Simulation summary

* Y2O2(O2) (P3121): r2SCAN bulk elastic modulus 155 GPa